Task: estimate the HSE06 result for the (11-20) surface of RbNaTeBr6 (P312) (11.0 Å film).
Answer: electron affinity (EA) 4.99 eV

Q: What does r2SCAN give for La<sub>2</sub>YRh<sub>4</sub>Sb<sub>3</sub> (P-4m2, no. 115)?
A: The lattice parameter a is 4.421 Å and the lattice parameter c is 11.38 Å.